Computed values

TiCoSr$_{2}$O$_{6}$ in #225 | r²SCAN+U | volume: 11.2 Å³ per atom
MnFe2O3(OH)3 in Pmn21 | r²SCAN+U | heat of formation: -1.53 eV per atom